Q: What does r2SCAN+rVV10 give for Bi2NiO14Se2Te (space group P-31c)?
A: The calculated density is 5.83 g/cm3, the energy above the convex hull of competing phases is 69 meV atom⁻¹ and the cohesive energy of the solid is 3.86 eV/atom.